At the r²SCAN+rVV10 level, a vacuum-separated ZrO2 (100) slab containing 6 cation planes and constructed from the non-centrosymmetric orthorhombic structure (space group Pca2_1) (polar axis along c, 2 H2O adsorbed on each surface per 26 Å² cell) (remark: this method missed its lab check; the bare film is only metastable) shows an E_ads per H2O on the clean slab (negative if exothermic) of -1.490 eV.